Computed values

| Crystal | Space group | Method | Result |
|---|---|---|---|
| Mo3Al2Si4 | C2 | DFT (PBEsol) | formation enthalpy -0.51 eV per atom |
| monoclinic RbC3O3 | C2/m | r²SCAN+rVV10 | modulus of rigidity (G) 12 GPa; Young's modulus E 32 GPa |